First-principles data

At the HSE06 level, a (0 1 0) slab of LiMgInO3 (Imm2) (8.6-Å-thick slab) shows a mean distance to the closest neighbouring atom of 2.111 angstrom, a film thickness t from the outermost nuclear positions of 6.638 angstrom and a shortest interatomic distance d_min of 2.056 angstrom.